[r2SCAN+rVV10] wurtzite AlN doped with 25% Fe on the cation sites, stress-free, Al36Fe12N48 SQS supercell, one configuration (remark: an electronic state is unsure): effective CN of Al = 4.0, average bond length of Al = 1.891 Å, effective CN of Fe = 4.0, average bond length of Fe = 1.968 Å, effective CN of N = 4.0, average bond length of N = 1.908 Å
[r2SCAN+rVV10] Zn-Zr co-doped h-BN-like Al0.75Sc0.25N (8.33% Zn, 8.33% Zr of cation sites), constrained to be planar, stress-free, Al28Sc12Zr4Zn4N48 SQS supercell, one configuration: effective CN of Al = 4.4, average bond length of Al = 1.968 Å, effective CN of Zr = 4.7, average bond length of Zr = 2.097 Å, effective CN of Sc = 4.8, average bond length of Sc = 2.116 Å
[r2SCAN+rVV10] Zn-Hf co-doped h-BN-like AlN (8.33% Zn, 8.33% Hf of cation sites), constrained to be planar, epitaxially strained to the (0001) plane of the wurtzite phase at +3% biaxial strain, single Al40Zn4Hf4N48 SQS: effective CN of Al = 4.0, average bond length of Al = 1.902 Å, effective CN of Zn = 4.2, average bond length of Zn = 2.025 Å, effective CN of Hf = 4.6, average bond length of Hf = 2.047 Å
[r2SCAN+rVV10] Al-substituted polar orthorhombic HfO2 with Al on 12.5% of cation sites and 3.12% of the O sites vacant to compensate it, εxx = εyy = 0% referred to the polar phase's (111) plane, this phase's own lowest-energy orientation, one SQS realization, Hf28Al4O62: effective CN of Al = 5.0, average bond length of Al = 1.886 Å, effective CN of Hf = 6.4, average bond length of Hf = 2.112 Å, effective CN of O = 3.1, average bond length of O = 2.077 Å